DFT results

- zinc blende aluminum nitride, Se<sub>N</sub>, 1/27 substitution: PBE substitution energy 4.87 eV
- Ti<sub>2</sub>AlC MAX phase (P6<sub>3</sub>/mmc, No. 194), Ta<sub>Ti</sub>, 1/16 substitution: PET-OMat-S (machine-learned potential) substitution energy 0.15 eV
- Mg<sub>2</sub>Al<sub>5</sub> (I4/mmm, No. 139), Cd<sub>Mg</sub>, 1/10 substitution: MACE-MPA-0 (machine-learned potential) substitution energy 0.18 eV
- InAlSb<sub>2</sub> (P3m1, No. 156), Si<sub>Al</sub>, 1-in-9 doping, with -1.2% equibiaxial strain parallel to (0001): PBE (remark: doubtful) substitution energy 1.33 eV